Calculated properties

Task: estimate the r2SCAN meta-GGA result for a neutral missing yttrium atom in Y₄CS (P2/m, #10) (Wyckoff position 2m (0.24, 0, 0.77), Y-rich conditions).
Answer: energy of formation 2.6 eV